With HSE06, we obtain for K2LiInAs2(010) surface [Cmce, No. 64] (7.8 Å slab) a mean nearest-neighbour distance of 2.951 angstrom, a height difference between the highest and lowest nuclei in the film of 5.499 angstrom and a smallest interatomic separation of 2.710 angstrom.
With PBEsol, we obtain for Co4ZnGa3(110) surface [P4/mmm, No. 123] (4.0 Å slab) a work function of 4.60 eV.